Q: What does r2SCAN+rVV10 give for Pt(MeCp)Me3 adsorbed on hydroxylated monoclinic ZrO2(-111), with 4.5 bridging OH per nm² (coverage 0.75 per nm², intact)?
A: The shortest interfacial C-Zr bond, adsorbate C to substrate Zr is 2.87 angstrom, the largest change in Pt–C bond distance upon adsorption is 0.020 angstrom and the largest change in C-C bond length on adsorption is 0.016 angstrom.